Crystal  Space group  Case  Theory  Share of the density of states projected onto magnetic ions at the poorer gap edge in dynamical mean-field theory (0 if there is no gap or a wide band sets it) [%]
Fe2TiGa  Fm-3m  double counting: fixed, bands: pbesol, kelvin: 600  PBEsol+DMFT at 600 K with a fixed double counting  0.00
Tc<sub>4</sub>Sr<sub>3</sub>O<sub>12</sub>  R-3m  double counting: following, bands: r2scan, kelvin: 600  r2SCAN+DMFT at 600 K  0.00